Relaxed structures from a DFT study of the gas-phase ligand exchange Rh(hfac)(CO)2 + Al(CH3)2Cl → RhCl(CO)2 + Al(hfac)(CH3)2; hfac: hexafluoroacetylacetonate

They can include metastable forms and fragments. Learned potentials proposed many of the starting structures.

The products' complex (1 Al, 9 C, 1 Cl, 6 F, 7 H, 4 O and 1 Rh atoms, singlet), relaxed in ωB97X-D3(BJ):
29
pbc="F F F"
Rh -0.72 -0.987 -2.055
C -0.336 -2.5 -1.054
O -0.07 -3.384 -0.386
C -2.648 -1.125 -1.832
O -3.768 -1.159 -1.666
O -0.947 1.343 0.169
C -1.278 0.754 1.233
C -0.529 -0.199 1.927
H -0.908 -0.641 2.844
C 0.76 -0.503 1.47
O 1.3 -0.066 0.423
C 1.673 -1.423 2.311
F 0.994 -2.054 3.28
F 2.639 -0.69 2.886
F 2.249 -2.346 1.533
C -2.665 1.175 1.766
F -3.61 0.797 0.891
F -2.726 2.502 1.91
F -2.944 0.609 2.949
Al 0.483 0.935 -0.989
C 1.668 2.466 -1.14
H 1.249 3.327 -0.591
H 2.663 2.259 -0.709
H 1.813 2.791 -2.183
C 1.362 -0.766 -2.38
H 2.025 -1.429 -1.812
H 1.881 0.211 -2.465
H 1.312 -1.107 -3.43
Cl -0.92 1.208 -2.9
